## La2Y2PtCu3 [Pmm2], Pmm2 order with 25% unlike pairs
HSE06 hybrid DFT results
electronic DOS in a window of about ±0.4 eV centered on the Fermi energy: 0.684 states/eV per atom

## IrPt₄Ni₃Si₄ [Pm]
BEEF-vdW results
electronic DOS in a window of about ±0.4 eV centered on the Fermi energy: 0.252 states/eV per atom

## Sn₃Si₅C₈ [P3m1], 1.5 GPa
rSCAN results
electronic DOS in a window of about ±0.4 eV centered on the Fermi energy: 0.170 states/eV per atom

## Zr₂Cr₂CN₃ [Imm2], ferromagnetic (001) sheets with alternating magnetization
r2SCAN meta-GGA results
electronic DOS in a window of about ±0.4 eV centered on the Fermi energy: 0.369 states/eV per atom
maximum site-projected spin moment: 1.591 μB

## Ga₅AlN₃P₃ [P3m1], cell parameters taken from Ga₅AlN₃As₃
DFT (PBEsol) results
electronic DOS in a window of about ±0.4 eV centered on the Fermi energy: 0.084 states/eV per atom

## CuNbMo₁₄ [Cmmm]
WC results
electronic DOS in a window of about ±0.4 eV centered on the Fermi energy: 0.692 states/eV per atom

## Lu6Cu2ZnAg3 [I4mm]
r2SCAN meta-GGA results
electronic DOS in a window of about ±0.4 eV centered on the Fermi energy: 0.572 states/eV per atom
Hill shear modulus: 34.80 GPa
aggregate Young's modulus Y (VRH): 91.37 GPa
stiffness matrix element C11: 127.9 GPa
stiffness matrix element C12: 48.63 GPa
stiffness matrix element C13: 66.00 GPa

## Fe₃In₂Si₄ [Cmcm]
HISS results
electronic DOS in a window of about ±0.4 eV centered on the Fermi energy: 0.131 states/eV per atom

## TiW₃Co₈ [P3m1]
DFT (PBEsol) results
electronic DOS in a window of about ±0.4 eV centered on the Fermi energy: 1.483 states/eV per atom
spin polarisation near the Fermi level: -1.23 %
maximum site-projected spin moment: 0.131 μB

## Y₆Rh₂Al₅InGe₄ [Amm2]
r2SCAN meta-GGA results
electronic DOS in a window of about ±0.4 eV centered on the Fermi energy: 0.292 states/eV per atom

## Ba₃Ag₃Cd₂InGe₆ [F222]
r2SCAN meta-GGA results
electronic DOS in a window of about ±0.4 eV centered on the Fermi energy: 0.245 states/eV per atom

## Pd3NiAu2 [P4/mmm], spins ferromagnetic
DFT (PBEsol) results
electronic DOS in a window of about ±0.4 eV centered on the Fermi energy: 1.022 states/eV per atom
spin polarisation near the Fermi level: -35.72 %
maximum site-projected spin moment: 0.840 μB